formula	space group	method	R at λ = 450 nm [%]	R at λ = 550 nm [%]	R at λ = 633 nm [%]	R at λ = 650 nm [%]
tetragonal CaRh2Al9 intermetallic	#141	r2SCAN	60	59	60	60
Ca2InSi2	Cmmm	r2SCAN	48	42	52	53
Mg3ZrZn4	P4/mmm	r2SCAN	57	56	60	60
Y4Ru3Ag	P4/mmm	r2SCAN	44	48	57	58
tetragonal Mg4Ir3Zn intermetallic	#139	r2SCAN	54	65	68	69
Ta2WCo9	P4/mmm	r2SCAN	65	64	63	64
hexagonal CaMg15 intermetallic	#187	r2SCAN	88	89	90	90
tetragonal FeCo5 intermetallic	#123	r2SCAN	57	62	64	64